Compound, Space group, Case, Method, Remark, Formation enthalpy [eV per atom]
SrMgSn, Pnma, -, mBEEF, -, -0.6
PdIn2, I4/mcm, -, MACE-MPA-0 (machine-learned potential), -, -0.4
Cd3S2Te, No. 43, -, HSE06 hybrid DFT, doubtful: it includes the strain energy of another functional's geometry, -0.7
Al2BPAs2, No. 156, -, vdW-DF, doubtful: it includes the strain energy of another functional's geometry, -0.2
CdZn4SeTe4, R3m, -, DFT-LDA, doubtful: it includes the strain energy of another functional's geometry, -0.3
K4CuAgSbBi, No. 8, -, r2SCAN meta-GGA, -, -0.4
Ag2PdBa, No. 166, -, TM, doubtful: it includes the strain energy of another functional's geometry, -0.1
Sb3AsS6, No. 26, -, rVV10, -, -0.3
Mo3TaS6Te2, No. 8, -, r2SCAN meta-GGA, doubtful: it includes the strain energy of another functional's geometry, -0.8
Hg3SnSe4, No. 121, -, PET-MAD-S 1.6 (machine-learned potential), -, -0.2
AsP3, Cm, -, PET-MAD-S 1.6 (machine-learned potential), doubtful: it includes the strain energy of another functional's geometry, 0.1
Ti3Si5C8, No. 156, -, r2SCAN meta-GGA, -, -0.3
La4Po3Te, No. 221, -, HSE06 hybrid DFT, -, -1.6
CrMoWC3, No. 156, -, r2SCAN meta-GGA, -, -0.1
MgTe, R-3m, "sheet, 1 layer", PET-MAD-S 1.6+D3(BJ) (machine-learned potential), -, -0.9
SnMg2SiP4, No. 82, -, DFT-LDA, doubtful: it includes the strain energy of another functional's geometry, -0.3
AlInSbAs, No. 156, -, HSE06 hybrid DFT, -, -0.3
Fe2Pd4Se3S, Cm, -, r2SCAN meta-GGA, doubtful: it includes the strain energy of another functional's geometry, -0.2
HgMgSe2, No. 31, -, PET-OMAD-S (machine-learned potential), -, -0.7
Pt3Co4Rh, No. 12, -, DFT (PBEsol), -, 0.0
AuWTa, No. 129, -, DFT (PBEsol), -, -0.1
Mg5STeSe3, No. 8, -, r2SCAN meta-GGA, -, -1.4
Lu2SiO5, No. 14, -, r2SCAN+D3(BJ), -, -3.6
SnZnRhRu, No. 216, -, DFT (PBEsol), -, -0.3
BiCdRbBr2Cl4, No. 5, -, r2SCAN meta-GGA, -, -1.4
CuSr2, No. 12, -, r2SCAN+D3(BJ)-ATM, -, 0.0
CrClBr2, No. 12, "freestanding sheet, 1-layer slab", DFT-LDA, doubtful: it includes the strain energy of another functional's geometry, -1.1
BaSrMgS2I2, I4mm, -, DFT-LDA, -, -2.0
W2NbSe6, No. 8, -, vdW-DF2, doubtful: it includes the strain energy of another functional's geometry, -0.4
Ga2La3Ge4, No. 12, -, PET-MAD-S 1.6 (machine-learned potential), -, -0.8
hexagonal perovskite Ta4Ba5O15, -, -, DFT-LDA, doubtful: it includes the strain energy of another functional's geometry, -3.5
AlAg2Pd2, No. 139, -, r2SCAN meta-GGA, -, -0.5